Calculated properties

BaYAuSe$_3$ (Cmcm, #63), p-type carriers by r2SCAN with spin–orbit coupling → Seebeck coefficient S at T = 900 K and doping concentration 1e+18 cm⁻³ 630 μV K⁻¹, Seebeck coefficient S at T = 900 K and doping concentration 1e+19 cm⁻³ 433 μV K⁻¹, Seebeck coefficient S at T = 900 K and doping concentration 1e+20 cm⁻³ 248 μV K⁻¹, Seebeck coefficient S at T = 900 K and doping concentration 1e+21 cm⁻³ 105 μV K⁻¹
Ag$_5$PTe$_2$S$_4$ (Amm2, #38), electron carriers by HSE06 with spin–orbit coupling → Seebeck coefficient S at T = 300 K and doping concentration 1e+18 cm⁻³ -133 μV K⁻¹, Seebeck coefficient S at T = 300 K and doping concentration 1e+19 cm⁻³ -258 μV K⁻¹, Seebeck coefficient S at T = 300 K and doping concentration 1e+20 cm⁻³ -110 μV K⁻¹, Seebeck coefficient S at T = 300 K and doping concentration 1e+21 cm⁻³ 1 μV K⁻¹